formula; symmetry; system; functional; remark; result
SrLaAuSTe2; Cmcm; (010) surface, 14.4 Å film; TM; doubtful: it includes the strain energy of another functional's geometry; surface energy per unit area 0.67 J m-2
Fe-Co-Ni compound FeCo4Ni8; C2/m, monoclinic; (001) slab, 10.1 Å film; PBEsol+SOC; -; net magnetization 1.15 μ_B/atom
RhCo2Ir6; Immm; -; PBEsol; -; V/N 13.2 Å3/atom
barium copper phosphide BaCu8P4; P-1, triclinic; (100) slab, 10.1 Å film; HSE06; doubtful: it includes the strain energy of another functional's geometry; surface energy per unit area 0.91 J m-2
Nb-V-Au compound Nb2VAu; P4/mmm, tetragonal; -; r2SCAN+SOC; -; V/N 16.7 Å3/atom
chromium boride CrB4; Immm, orthorhombic; P incorporated on the B sublattice (PB), 1 in 24; r2SCAN-L; -; DOS near EF (about ±0.4 eV) 0.159 states/eV per atom
Ga4AlN4P; Imm2, orthorhombic; neutral antisite Al on the P sublattice (AlP), 50-atom cell, from the pure elements; MS-PBEl; doubtful: it includes the strain energy of another functional's geometry; defect formation energy 2.16 eV
Pt2AgS4; I41/amd; -; r2SCAN+rVV10+SOC; -; DOS near EF (about ±0.4 eV) 0.537 states/eV per atom
Zr-W-Cr-Mo compound Zr2WCrMo2; C2/m, monoclinic; -; rSCAN; doubtful: it includes the strain energy of another functional's geometry; Zr2WMo3–Zr2WCr3 mixing energy (R-3m endmembers as reference) 8.865 meV per atom
tantalum titanium vanadium silicide TaTiV2Si2; P4mm, tetragonal; -; LAK; -; DOS near EF (about ±0.4 eV) 0.435 states/eV per atom
Y3Ge2; P4/mbm; (100) surface, 3.8 Å film; PBEsol; -; DOS near EF (about ±0.2 eV) 1.630 states/eV per atom
manganese iron hafnium silicide MnFeHfSi2; I-4m2, tetragonal; -; PBEsol; -; "lattice constant a 3.695 Å; unit-cell edge length c 9.935 Å; density 8.460 g/cm³; nearest-neighbor distance averaged over all atoms 2.391 Å; minimum atomic pair distance r_min 2.275 Å"
SnSi4; Imm2; In substituting for Sn, 1 in 10; LDA; doubtful: it includes the strain energy of another functional's geometry; energy of substitution 0.59 eV
ordered BeZnTe0.5Se1.5; Pm, monoclinic; -; HSE06; doubtful: it includes the strain energy of another functional's geometry; BeZnTe2–BeZnSe2 mixing energy (Pmc21 endmembers as reference) 34.49 meV per atom
Ga3Al3N5P; Cm; -; HSE06; -; "computed max. energy gap near EF 0.921 eV; computed electronic gap between occupied and empty levels 0.921 eV"
Y-Ni-Ga compound Y4Ni3Ga; Pmm2, orthorhombic; -; r²SCAN; -; V/N 20.9 Å3/atom